First-principles data

a-In–Ga–Zn–O with cation ratio In:Ga:Zn = 2:1:2, O atom (of a hydroxyl; neighbours Ga at 2.00 Å (which has 5 O), In at 2.13 Å (5 O), In at 2.47 Å (5 O); H at 1.000 Å; 1.0 Å from the defect) at interstitial H (charge +1; as a hydroxyl; nearest metals Zn at 2.5 Å, Ga at 2.5 Å, Zn at 2.5 Å, In at 2.7 Å and In at 2.7 Å), 1 eV broadening, energy scale calibrated to ZnO's measured peak by r2SCAN with half a core hole (remark: not checked against measurements; a learned potential made the glass; includes a lasting rearrangement of the glass) => O K-edge σ_abs at peak 1 of 2 0.65 Mb, cross section at the 2nd of 2 maxima in the O K-edge NEXAFS 1.50 Mb